First-principles data

With PET-OMat-S (machine-learned potential), we obtain for SrCa3Au2P2 (Cm) a shear modulus (Hill average) of 16.64 GPa, a Young's modulus (Hill average) of 42.93 GPa, a highest zone-centre vibration of the computed cell of 277.0 cm⁻¹, an energy of mixing from Sr2AuP and Ca2AuP in the R3m structure of 5.082 meV/atom, a Poisson's ratio (Hill average) of 0.290 and a longitudinal speed of sound in a polycrystal of 3.417 km/s.

With SevenNet-0 (machine-learned potential), we obtain for C3 Ge2 Si2 Sn1 (P1, #1) a shear modulus (Hill average) of 58.02 GPa, a Young's modulus (Hill average) of 153.1 GPa, a highest zone-centre vibration of the computed cell of 735.9 cm⁻¹, an energy of mixing from SnGe5Si2 and SnC5Si2 in the I-4 structure of 50.91 meV/atom, a Poisson's ratio (Hill average) of 0.319 and a Vickers hardness (empirical estimate) of 8.761 GPa.

With SevenNet-0 (machine-learned potential), we obtain for Cu4 Ge2 Si2 Y3 (Cm, #8) a shear modulus (Hill average) of 38.07 GPa, a Young's modulus (Hill average) of 102.0 GPa, a highest zone-centre vibration of the computed cell of 320.3 cm⁻¹, an energy of mixing from Y3Cu4Si4 and Y3Cu4Ge4 in the Immm structure of -1.121 meV/atom, a Poisson's ratio (Hill average) of 0.340 and a longitudinal speed of sound in a polycrystal of 4.999 km/s.

With MACE-MPA-0 (machine-learned potential), we obtain for BaPt4Si4 (I4/m) a shear modulus (Hill average) of 58.18 GPa, a Young's modulus (Hill average) of 153.0 GPa, an elastic constant C11 of 198.5 GPa, an elastic constant C12 of 98.02 GPa, an elastic constant C13 of 91.51 GPa and an elastic constant C33 of 293.4 GPa.